Calculated properties

heavily carbon-doped silicon (Fd-3m, 3.12% of sites substituted, 1.5×10²¹ cm⁻³), neutral dopants in a periodic supercell, undoped r2SCAN lattice parameters, without SOC / TASK on r2SCAN geometries (remark: not checked against measurements) / number of free carriers per dopant in the host's bands 0.00
amorphous In-Ga-Zn-O (In:Ga:Zn = 1:3:6), O atom (bonded to 2 Ga and 1 Zn; 3.13 Å from the defect) at an O vacancy holding one H (charge -1; as H on metal; the missing O was bonded to 1 Ga and 3 Zn; nearest metals Ga at 1.7 Å, Zn at 2.0 Å, Zn at 2.7 Å, Zn at 3.1 Å and Zn at 3.2 Å) / LAK on r2SCAN geometries (remark: such values missed their lab check; a learned potential made the glass; it may ionize in a larger cell; metals trap two of the electrons, and in HSE06 such forms are almost never as stable as charge +1) / quadrupole coupling C_Q of ¹⁷O 5.56 MHz
surface-hydroxylated α-Al2O3(0001) with bridge-bonded OH at an areal density of 15.3 nm⁻², band of the bend of OH bonded to two Al and Hf (the 2nd highest in wavenumber of 3 such; one mode per cell) at the reacting site after the step O-H* + Hf(MeCp)2Me(OMe) → O-Hf(MeCp)2(OMe)* + CH4, 1.4 nm² surface cell / DFT (PBEsol) (remark: not checked against measurements; the product may have lower forms) / infrared intensity (per cell, field normal to the surface) 24 km/mol
a-Si4O5N2, one NH3 molecule, deepest energy well in a single cell, centered 2.32 Å from the closest atom of the undisturbed matrix, with a closest contact of 2.01 Å between N and Si / r2SCAN on r2SCAN+rVV10 geometries (remark: not checked against measurements; a learned potential made the glass) / solution energy (from the free gas, negative if bound) -0.72 eV
3C-silicon carbide (F-43m), point defect Te_C / G₀W₀@r2SCAN + r2SCAN relaxation energies (remark: an unsure finite-size correction; not converged with the cell's size; not checked against measurements) / transition level above valence band (+2/+1) 1.98 eV
RuCpEt(CO)2 adsorbed on Si(100)-(2×1), with one H on each dimer atom, adsorbed without dissociation, 0.85/nm² / ωB97M-V//r2SCAN+rVV10 (remark: not checked against measurements) / adsorption energy (negative if bound) -0.63 eV
B-tantalum pentoxide, point defect Sb_Ta / r2SCAN with HSE06 band edges / zero phonon line (hole capture at charge -2) 3.41 eV / relaxation energy (hole capture at charge -2) 1.00 eV / mean phonon energy (hole capture at charge -2) 72 meV / lower bound on the Huang Rhys factor (hole capture at charge -2) 13.9 / classical barrier to nonradiative capture (hole capture at charge -2) 1.44 eV / emission width at 300 K (hole capture at charge -2) 0.67 eV
gas-phase reaction SiMe3Cl + HF → SiMe2FCl + CH4 / CCSD(T)//PBE0-D3(BJ) / reaction enthalpy at 298 K -145.4 kJ/mol